Computed values

[BEEF-vdW] Pt2PdNi4 [R3m, No. 160], spin-polarized, FM (remark: doubtful: it includes the strain energy of another functional's geometry): formation enthalpy = 0.07 eV/atom